First-principles data

Mn at the Σ7 [1̄11] symmetric tilt boundary with a (321) boundary plane in bcc Mo, area per solute atom of 0.93 nm² by RPBE (remark: only its sign in r2SCAN was checked against measurements) => ΔW_sep per solute atom (Rice-Wang), solute at the most stable site of either fracture surface, negative for embrittlement -0.01 eV